Within rev-vdW-DF2//r2SCAN+rVV10, the reaction H(surface) + HCl(g) → Cl(surface) + H2(g) on Si0.5Ge0.5(100)-(2×1) with one H per dimer atom, after substituting Cl for 1.6 H per nm² (1.23 nm² surface cell) (remark: r2SCAN+rVV10 missed its lab check on metals; one random arrangement of the alloy) is found to have a mean reaction energy (from zero up to this coverage) of -0.86 eV and a mean reaction energy (from 0.8 per nm² up to this coverage) of -0.85 eV.